Calculated properties

calcium gallium aluminum sulfide CaGaAlS4 [C2/c], cobalt-for-gallium substitution, 1-in-6 replacement
functional: r2SCAN
substitutional energy: 1.8 eV

Zn2NBr [Pna21], (100) slab, t_film = 6.2 Å
functional: PBEsol
CBM depth below vacuum: 3.6 eV

BC8 Si, substitutional arsenic, 1-in-64 replacement
functional: r2SCAN
substitutional energy: 0.4 eV

intermetallic LaFeAl4 [Pmma], cadmium-for-aluminum substitution (next to 6 Al, 2 Fe and 4 La), 1-in-16 replacement
functional: HSE06
average DOS within approximately ±0.4 eV of the Fermi level: 0.419 states/eV per atom

cesium yttrium fluoride CsY2F7 [Cmmm], neutral fluorine vacancy (site 2 of 3), 40-atom simulation cell
functional: PBEsol
computed widest band gap in the vicinity of the Fermi level: 4.700 eV
computed HOMO-LUMO energy gap ΔE_HL: 0.801 eV

SrPdTe [I41md], (110) surface, 14.1 Å film
functional: HSE06
surface energy: 0.5 J/m²

RhPd8 [I4/mmm]
functional: v2-sregTM
computed E_gap: 0.0 eV

intermetallic Zr2PdAl2 [P4/mbm]
functional: PBEsol
remark: without LO-TO splitting
highest phonon wavenumber at q = 0 (without LO–TO splitting): 393 cm^-1

intermetallic EuFe4Al8 [I4/mmm], neutral aluminum vacancy (10-fold site), 26-atom simulation cell
functional: PBEsol
average outward displacement of the defect's nearest neighbors: -0.040 Å
maximum atomic displacement in the host lattice: 0.190 Å

RbK2Tl3I6 [C2/m]
functional: HSE06
V/N: 46 Å³ per atom

intermetallic Pt7Cu [Fm-3m]
functional: MS1
average DOS within approximately ±0.4 eV of the Fermi level: 1.144 states/eV per atom

ZrTi2Al5 [I4/mmm], Ge substituting for Al (next to 8 Al and 4 Zr), 1 in 25
functional: HSE06
average DOS within approximately ±0.4 eV of the Fermi level: 0.363 states/eV per atom

niobium tungsten sulfide NbW3S8 [Pm], isolated sheet, thickness of 2 layers
functional: v2-sregTM
computed E_gap: 0.0 eV

intermetallic SrCaAg2 [P4/mmm], yttrium-for-strontium substitution, 1-in-8 replacement
functional: r2SCAN
average DOS within approximately ±0.4 eV of the Fermi level: 0.655 states/eV per atom

CV2 [P-3m1], gold-for-vanadium substitution, 1-in-18 replacement
functional: MACE-MPA-0 (machine-learned potential)
substitutional energy: 2.3 eV

NbW2S3Te3 [Cm]
functional: HSE06
average DOS within approximately ±0.4 eV of the Fermi level: 0.249 states/eV per atom

intermetallic W4IrCuAl10 [P4/mmm]
functional: r2SCAN
average DOS within approximately ±0.4 eV of the Fermi level: 0.313 states/eV per atom

CoGaSn [Ima2]
functional: PET-OMat-S (machine-learned potential)
remark: doubtful: the cell and its end members may not have kept one structure
alloy formation enthalpy from the I4/mcm parent compounds CoSn2 and CoGa2: 61.25 meV/atom

Hf3N4 [R-3m], (10-11) surface, 14.6 Å film
functional: HSE03
computed direct band gap: 2.405 eV
measured: bulk Hf3N4 (cubic Th3P4 type, I-43d): band gap 1.8 eV (nearly direct; spectroscopy combined with theory, soft X-ray spectroscopy)

TaHf4Se5Te5 [P3m1]
functional: rVV10
remark: doubtful: the cell's symmetry or starting geometry may have kept it from a lower structure
average DOS within approximately ±0.4 eV of the Fermi level: 0.339 states/eV per atom

intermetallic ScZrIn [P63/mmc], (10-10) slab, t_film = 8.6 Å
functional: vdW-DF2
electron work function: 3.9 eV

Bi3Te2Se2 [C2/m], bromine-for-selenium substitution, 10% Br doping
functional: LDA
average DOS within approximately ±0.4 eV of the Fermi level: 0.394 states/eV per atom

PoGa2Se4 [I4/m]
functional: PET-MAD-S 1.6 (machine-learned potential)
Voigt–Reuss–Hill shear modulus: 19.07 GPa
aggregate Young's modulus Y (VRH): 44.67 GPa
elastic constant C11: 45.55 GPa
elastic constant C12: -0.65 GPa
elastic constant C13: 12.69 GPa
elastic constant C33: 76.23 GPa

hafnium zirconium tantalum nitride HfZr2Ta3N6 [P3m1], ruthenium-for-tantalum substitution (site 1 of 3), 1-in-12 replacement
functional: HSE06
average DOS within approximately ±0.4 eV of the Fermi level: 0.232 states/eV per atom

strontium zinc oxide SrZnO2 [R-3m], nitrogen-for-oxygen substitution, 1-in-14 replacement
functional: AM05
net spin magnetic moment per cell: 1 Bohr magnetons
largest on-site spin moment: 0.734 Bohr magnetons

rubidium potassium nitride RbKN4 [C2/m], (010) slab, t_film = 4.4 Å
functional: SOGGA
average DOS within approximately ±0.2 eV of the Fermi level: 0.833 states/eV per atom

lutetium thallium fluoride Lu2TlF7 [Cmmm], (100) slab, t_film = 10.3 Å
functional: HISS
CBM depth below vacuum: 2.1 eV

anticotunnite Li2O, phosphorus-for-oxygen substitution, 25% P doping
functional: HSE06
computed HOMO-LUMO energy gap ΔE_HL: 0.000 eV

Al5GaP4As2 [P3m1], silicon-for-gallium substitution, 1-in-4 replacement
functional: LDA
computed widest band gap in the vicinity of the Fermi level: 1.121 eV
computed HOMO-LUMO energy gap ΔE_HL: 0.000 eV

rubidium potassium cadmium arsenide RbKCd2As2 [P-3m1], neutral potassium antisite on the rubidium site, 24-atom supercell, referenced to the pure elements
functional: rSCAN
remark: doubtful: it includes the strain energy of another functional's geometry
formation energy E_f: 0.0 eV

intermetallic HfPd5Cu2 [C2/m], neutral copper vacancy, 32-atom supercell, referenced to the pure elements
functional: r²SCAN+SOC
remark: doubtful: it includes the strain energy of another functional's geometry
formation energy E_f: 1.0 eV

CuAsO4 [I-4], zinc-for-copper substitution, 1-in-4 replacement
functional: r²SCAN+D3(BJ)-ATM
net spin magnetic moment per cell: 1 Bohr magnetons
largest on-site spin moment: 0.159 Bohr magnetons